DFT results

[HSE] La2PdH2O2 [I4/mmm]: computed E_g^dir = 1.69 eV
[GGA-PBE] Ni6Cd2B [Fm-3m]: calculated density = 8.88 g/cm3, formation energy with respect to competing phases = 49 meV per atom, cohesive energy of the solid = 4.11 eV per atom, density of states at the Fermi energy = 0.81 per eV per atom